Q: What does r2SCAN-D4/SMD//B3LYP-D4 with no outer waters give for the aqueous conversion of [Ga(C4H4O6)(H2O)4]⁺ (octahedral, singlet, ligand bound by 1 alcohol O and 1 carboxyl O, protonated at alcohol O and carboxyl O) to [Ga(C4H4O6)(H2O)3]⁺ (octahedral, singlet, ligand bound by 1 alcohol OH and 2 carboxyl O, protonated at alcohol O and coordinated alcohol O) (balanced by liquid water; ligand, in any protonation state: L-tartrate) (remark: not checked against measurements)?
A: The standard ΔG at 25 °C is 6.1 kJ/mol.

Task: estimate the DD-PBE0 result for V_O in a-Ga-Zn-O (Ga:Zn = 5:1) (Δμ = 0 relative to ½O2, EF = CBM, sample 7 with 174 atoms) (remark: a learned potential made the glass; not checked against measurements; the highest saddle's energy is only estimated).
Answer: sum of the lowest formation energy and the long-range migration barrier, charge +2 6.22 eV

Task: estimate the optB88-vdW result for CoCp(CO)2 adsorbed on bare C54-TiSi2(001) (molecular adsorbate, areal density 0.64 nm⁻²) (remark: the thin slab distorts; the surface is metastable, as it has a lower form; at best metastable, as a reacted form is lower in r2SCAN+rVV10; a bond of the surface opens).
Answer: shortest bond length between an C atom of the adsorbate and an Ti atom of the surface 2.13 Å

Q: What does B2GP-PLYP-D3(BJ)//ωB97X-D3(BJ) give for the gas-phase dissociative electron attachment e⁻ + PhCN → Ph + CN⁻ (parent molecule: benzonitrile) (remark: not checked against measurements)?
A: The thermochemical onset at 0 K is 1.97 eV.

Q: What does scalar-relativistic r2SCAN give for an isolated pair of neutral V and Re atoms (lowest electronic state found)?
A: The highest occupied molecular orbital energy at a separation of 0.7 Å is -3.17 eV, the highest occupied molecular orbital energy at a separation of 0.8 Å is -3.67 eV, the highest occupied molecular orbital energy at a separation of 0.9 Å is -3.75 eV, the highest occupied molecular orbital energy at a separation of 1 Å is -3.71 eV, the highest occupied molecular orbital energy at a separation of 1.1 Å is -3.68 eV and the highest occupied molecular orbital energy at a separation of 1.2 Å is -3.71 eV.

Task: estimate the RPBE//rev-vdW-DF2 result for CH3CH(CH3)NC(CH3)(O)NCH(CH3)CH3(a) → CH3CH(CH3)NC(CH3)O(a) + CH3CH(CH3)N(a) on the copper (111) surface (remark: not checked against measurements).
Answer: energy of reaction with all species adsorbed separately -2.30 eV

Q: What does ωB97M(2)//PBE0-D3(BJ) give for the gas-phase reaction BBr3(SMe2) → BBr3 + Me2S (remark: this method missed its lab check)?
A: The BDE_298 is 82.8 kJ/mol.

Q: What does ωB97M-V/SMD//B3LYP-D4 give for the third transition state for In–P bond cleavage in InCl2(H2O)-PH2 (InP cluster model) by HF in water (3 further explicit waters, etchant at 1 mol/L, a path on which the metal first binds the new group; at this point: In-P breaks)?
A: The WBI(In–P_leaving) is 0.07, the IAO partial charge of the central In is 1.34 e and the IAO-derived partial atomic charge on the P being displaced is 0.06 e.

Q: What does B2GP-PLYP-D3(BJ)//ωB97X-D3(BJ) give for the gas-phase dissociative ionization e⁻ + BMeI → BI⁺ + CH3 + 2 e⁻ (remark: not checked against measurements)?
A: The thermochemical onset at 0 K is 12.10 eV.

Q: What does HSE06 on r2SCAN geometries give for an In atom (neighbours O at 2.09, 2.18, 2.19, 2.21, 2.22 and 2.42 Å; nearest metal Ga at 3.15 Å; 4.11 Å from the defect) at an O vacancy holding one H (charge 0; as H on metal; the missing O was bonded to 2 In and 1 Ga; nearest metals Ga at 1.8 Å, In at 2.3 Å, In at 2.6 Å, In at 3.7 Å and In at 3.7 Å) in amorphous InGaO_x (In/Ga = 1/1) (remark: not checked against measurements; a learned potential made the glass; it may ionize in a larger cell; this method's Ga and In couplings were 30 to 70% too small in two measured radicals; the isotropic part lacks core polarization; this form is never the stable one in HSE06)?
A: The a_iso(¹¹⁵In) is 127 MHz, the A_min(¹¹⁵In) (hyperfine principal value of smallest magnitude) is 124 MHz, the intermediate-magnitude principal value of the ¹¹⁵In hyperfine tensor is 125 MHz and the principal hyperfine parameter Aii of ¹¹⁵In (largest in magnitude) is 131 MHz.

Q: What does RPBE//rev-vdW-DF2 give for the reaction MoCl* + H* → Mo* + HCl* on Mo(110) (remark: this method puts whole depositions too far uphill)?
A: The energy of reaction with all species adsorbed separately is 2.08 eV.

Q: What does PBEsol ΔSCF on r2SCAN+rVV10 geometries give for a C atom (in C2H6Pt; bonded to 3 H and Pt; one of 2 alike) of reacted Pt(MeCp)Me3 (split into C2H6Pt (on Ru), C6H7 (on Ru) and CH3 (on Ru)) on clean Ru(0001) surface (adsorbed at a surface density of 0.99 × 10¹⁴ per cm²) (remark: not checked against measurements; other products may be lower)?
A: The C 1s XPS chemical shift vs. C bonded to 3 H and Pt in gas-phase (MeCp)PtMe3 (adsorbate-free surface work function added) is -0.79 eV.